Computed values

## CaMn2O3 in Immm
r2SCAN meta-GGA results
remark: doubtful
mean electron mass: 0.69 electron masses

## Ca4RuO6 in R-3c, -0.8% uniaxial strain along [0001]
HSE06 hybrid DFT results
computed band gap: 1.5 eV

## Ga6TeSe2S3 in P3m1
DFT-LDA results
remark: doubtful: it includes the strain energy of another functional's geometry
energy of formation: -0.6 eV per atom

## intermetallic ZrNiBi in Cmcm, no. 63
rev-vdW-DF2 results
computed band gap: 0.0 eV